Simulation summary

Ca2AuAl7 (space group P-4m2) was studied in MACE-MPA-0 (machine-learned potential), where its E_f equals -0.3 eV atom⁻¹. orthorhombic Hg6S5Se (space group C222, orthorhombic) was studied in DFT (PBEsol), where its E_f equals -0.2 eV atom⁻¹. Within MACE-MPA-0 (machine-learned potential), rhombohedral In2Ga3As3Sb2 (space group R3m, rhombohedral) is found to have an E_f of -0.2 eV atom⁻¹. tetragonal MoIr (space group P4/mmm, tetragonal) was studied in r2SCAN meta-GGA, where its E_f equals -0.3 eV atom⁻¹. Within r2SCAN+rVV10, orthorhombic Sr2HfO4 (space group Pbam, orthorhombic) is found to have an E_f of -3.5 eV atom⁻¹. orthorhombic Ga4CO4 (space group Cmc2_1, orthorhombic) was studied in SevenNet-0+D3(BJ) (machine-learned potential), where its E_f equals -1.3 eV atom⁻¹. Within r2SCAN meta-GGA, tetragonal Ca2LaNi (space group P4mm, tetragonal) is found to have an E_f of 0.0 eV atom⁻¹. hexagonal MgTa2C (space group P6_3/mmc, hexagonal) was studied in revTPSS, where its E_f equals -0.4 eV atom⁻¹. hexagonal ZrNbSiC (space group P6_3mc, hexagonal) was studied in r2SCAN meta-GGA, where its E_f equals -0.7 eV atom⁻¹. AgGaCl3Br (space group P1) was studied in HSE06 hybrid DFT, where its E_f equals -1.0 eV atom⁻¹. orthorhombic Ta3MoAsP3 (space group Amm2, orthorhombic) was studied in WC (remark: doubtful: it includes the strain energy of another functional's geometry), where its E_f equals -0.8 eV atom⁻¹. hexagonal MgYCu2 (space group P6_3/mmc, hexagonal) was studied in HSE06 hybrid DFT (remark: doubtful: it includes the strain energy of another functional's geometry), where its E_f equals -0.2 eV atom⁻¹. MgAg2SnS4 (space group I-42m) was studied in r2SCAN meta-GGA, where its E_f equals -0.7 eV atom⁻¹. rhombohedral Ni3Zn3Ga (space group R-3m, rhombohedral) was studied in vdW-DF-C09, where its E_f equals -0.3 eV atom⁻¹. monoclinic In3SbS3 (space group Cm, monoclinic) was studied in HSE06 hybrid DFT, where its E_f equals -0.5 eV atom⁻¹. orthorhombic Hf4N4AtBr3 (space group Fmm2, orthorhombic) was studied in optB88-vdW (remark: doubtful: it includes the strain energy of another functional's geometry), where its E_f equals -2.0 eV atom⁻¹.